crystal & symmetry & case & method & result \\
\hline
MgNiO3 (magnesium nickel oxide) & R-3 & temperature: 300 & DFT-r2SCAN & lattice contribution to the c-axis thermal conductivity at 300 K from Boltzmann transport theory at the r2SCAN level 18.63 W/(m·K); r2SCAN-calculated κph/CLTE at T = 300 K 3.55 MW/m \\
Rb3TlZn6O8 (rubidium thallium zinc oxide) & P21 & temperature: 300 & DFT-r2SCAN & lattice contribution to the c-axis thermal conductivity at 300 K from Boltzmann transport theory at the r2SCAN level 1.59 W/(m·K) \\
LiGaAs (lithium gallium arsenide) & P-3m1 & temperature: 300 & DFT-r2SCAN & lattice contribution to the c-axis thermal conductivity at 300 K from Boltzmann transport theory at the r2SCAN level 8.70 W/(m·K) \\
BeAl2SiO6 & P-1 & temperature: 300 & DFT-r2SCAN & lattice contribution to the c-axis thermal conductivity at 300 K from Boltzmann transport theory at the r2SCAN level 32.51 W/(m·K) \\
LaBiTeO6 & P212121 & temperature: 300 & DFT-r2SCAN & lattice contribution to the c-axis thermal conductivity at 300 K from Boltzmann transport theory at the r2SCAN level 1.45 W/(m·K) \\
ZnIn2SnP4 (zinc indium tin phosphide) & I-42m & temperature: 300 & r2SCAN+rVV10 & lattice contribution to the c-axis thermal conductivity at 300 K from Boltzmann transport theory at the r2SCAN level 39.70 W/(m·K) \\
PdPtS2 & I4122 & temperature: 300 & DFT-r2SCAN & lattice contribution to the c-axis thermal conductivity at 300 K from Boltzmann transport theory at the r2SCAN level 37.18 W/(m·K); r2SCAN gain in phonon thermal conductivity at 300 K with all elements monoisotopic 6.1 % \\
MgTiN2 (magnesium titanium nitride) & I-42d & temperature: 300 & r2SCAN+rVV10 & lattice contribution to the c-axis thermal conductivity at 300 K from Boltzmann transport theory at the r2SCAN level 68.30 W/(m·K) \\
BeGa2SnN4 & I-42m & temperature: 300 & r2SCAN+rVV10 & lattice contribution to the c-axis thermal conductivity at 300 K from Boltzmann transport theory at the r2SCAN level 45.67 W/(m·K); κL enhancement of the isotopically pure crystal over natural abundance at 300 K in r2SCAN with van der Waals interactions 11.5 % \\
Zn3V2O8 (zinc vanadium oxide) & R-3m & temperature: 300 & DFT-r2SCAN & lattice contribution to the c-axis thermal conductivity at 300 K from Boltzmann transport theory at the r2SCAN level 4.22 W/(m·K); r2SCAN gain in phonon thermal conductivity at 300 K with all elements monoisotopic 0.6 % \\
NaBiTeSe & R3m & temperature: 300 & DFT-r2SCAN & lattice contribution to the c-axis thermal conductivity at 300 K from Boltzmann transport theory at the r2SCAN level 0.61 W/(m·K) \\
GeSi3C4 & I-42m & temperature: 300 & DFT-r2SCAN & lattice contribution to the c-axis thermal conductivity at 300 K from Boltzmann transport theory at the r2SCAN level 178.58 W/(m·K) \\
SiBAs & Imm2 & temperature: 300, grain: 20 & DFT-r2SCAN & lattice contribution to the c-axis thermal conductivity at 300 K from Boltzmann transport theory at the r2SCAN level 113.80 W/(m·K) \\
BeSeO4 & I-4 & temperature: 300 & r2SCAN+rVV10 & lattice contribution to the c-axis thermal conductivity at 300 K from Boltzmann transport theory at the r2SCAN level 17.58 W/(m·K) \\
GaAl4As5 (gallium aluminum arsenide) & P3m1 & temperature: 300, grain: 1000 & r2SCAN+rVV10 & lattice contribution to the c-axis thermal conductivity at 300 K from Boltzmann transport theory at the r2SCAN level 29.22 W/(m·K) \\
Cs-Ba-Zn-Sn compound Cs2Ba4Zn5Sn29 & R3 & temperature: 300 & r2SCAN+rVV10 & lattice contribution to the c-axis thermal conductivity at 300 K from Boltzmann transport theory at the r2SCAN level 0.54 W/(m·K) \\
Cs4BiSb3 (cesium bismuth antimonide) & P21 & temperature: 300 & DFT-r2SCAN & lattice contribution to the c-axis thermal conductivity at 300 K from Boltzmann transport theory at the r2SCAN level 0.18 W/(m·K) \\
Ag2ScIrO4 (silver scandium iridium oxide) & P-31m & temperature: 300, grain: 50 & DFT-r2SCAN & lattice contribution to the c-axis thermal conductivity at 300 K from Boltzmann transport theory at the r2SCAN level 9.16 W/(m·K); κL/κL,bulk for a grain size of 50 nm (r2SCAN, 300 K) 54 % \\
Lu3Al(TeO6)(BO3)2 & R3 & temperature: 300 & DFT-r2SCAN & lattice contribution to the c-axis thermal conductivity at 300 K from Boltzmann transport theory at the r2SCAN level 6.63 W/(m·K) \\
Sc3Al5O12 & R3 & temperature: 300 & DFT-r2SCAN & lattice contribution to the c-axis thermal conductivity at 300 K from Boltzmann transport theory at the r2SCAN level 12.08 W/(m·K) \\
AlSiCN & P3m1 & temperature: 300 & DFT-r2SCAN & lattice contribution to the c-axis thermal conductivity at 300 K from Boltzmann transport theory at the r2SCAN level 233.46 W/(m·K) \\
Al2SbAs & I-42d & temperature: 300 & DFT-r2SCAN & lattice contribution to the c-axis thermal conductivity at 300 K from Boltzmann transport theory at the r2SCAN level 40.73 W/(m·K); r2SCAN gain in phonon thermal conductivity at 300 K with all elements monoisotopic 2.4 % \\
FeRuP8 (iron ruthenium phosphide) & C2 & temperature: 300 & DFT-r2SCAN & lattice contribution to the c-axis thermal conductivity at 300 K from Boltzmann transport theory at the r2SCAN level 22.56 W/(m·K); r2SCAN gain in phonon thermal conductivity at 300 K with all elements monoisotopic 2.9 % \\
LuAgMg4S6 & Fddd & temperature: 300 & DFT-r2SCAN & lattice contribution to the c-axis thermal conductivity at 300 K from Boltzmann transport theory at the r2SCAN level 1.67 W/(m·K) \\